When an N atom (in a molecule with no bond to the surface; bonded to 2 C and Si; one of 2 alike) of intact adsorbed SiH2(NEt2)2 on a-SiO2 with CH3 bonded to surface Si at 4.1 groups/nm² (coverage = 0.69/nm2) is calculated with r²SCAN+rVV10 (remark: one small patch, and a learned potential made the glass), the N-C bond distance is 1.46 Å, the N-Si bond distance is 1.71 Å and the vertical distance above the highest heavy atom of the adsorbate-free surface is 0.8 Å.